Calculated properties

r2SCAN on r2SCAN+rVV10 geometries run on bare TiN(100), Se atom (bonded to 2 H, and to Ti of the surface) of intact adsorbed H2Se, coverage 0.86 per nm² finished: Bader charge of Se (ground state) = 0.12 e, Bader charge of Se (with the core hole, counting its charge) = 0.02 e, adsorbate's gain of Bader electrons with the core hole (which overstates the charge transfer) = 0.94